Simulation summary

When gaseous IrF6 (from the crystal with space group Pnma, 4 formula units per primitive cell) is calculated with r2SCAN on an unrelaxed geometry taken from a crystal, the energy of the S = 1/2 state relative to the S = 3/2 state is 46 kJ/mol.